Compound  Symmetry  Case  Method  Electronic density of states near the Fermi level (within about 0.4 eV) [states/eV per atom]
Pt<sub>3</sub>YP  Pm  V<sub>Pt</sub><sup>0</sup> (12-fold site), 30-site supercell  rev-vdW-DF2  0.503